(100)-oriented As3GeInZn surface [Cm, no. 8] by r2SCAN -> specific surface energy 0.68 J m-2
thiospinel CuTi2S4 [Fd-3m], (310) surface by r2SCAN -> specific surface energy 0.69 J m-2
(211)-oriented B2FeNb2 surface [P4/mbm, no. 127] by r2SCAN -> specific surface energy 3.20 J m-2
(102)-oriented Cd2MgTe4Zn surface [I-42m, no. 121] by r2SCAN -> specific surface energy 0.30 J m-2